- gas-phase reaction e + C2F5CN → CF3CFCN + F⁺ + 2e, parent molecule: pentafluoropropionitrile: CCSD(T)//ωB97X-D3(BJ) E_th (thermochemical, 0 K) 21.91 eV
- breaking of the Ga-P bond in a cluster model of GaP, Ga(OH)2(H2O)-PH2, on reaction with OH⁻ in the aqueous phase, no further explicit waters, etchant at 1 mol/L, hydrolysis: PBE0-D3(BJ)/SMD//B3LYP-D4 (remark: this method missed its lab check; includes the metal's uptake of water; the metal may hold too few waters; with so few waters the separated reactants lie too high, so the etchant seems too reactive) free energy of the pre-reaction complex with respect to the isolated reactants at 25 °C -97.9 kJ mol⁻¹, ΔG‡ relative to separated reactants (Ga-O forming, Ga-P breaking, H transfer, 25 °C) -1.3 kJ mol⁻¹, G_rel of the product complex (25 °C, reference: infinitely separated reactants) -97.9 kJ mol⁻¹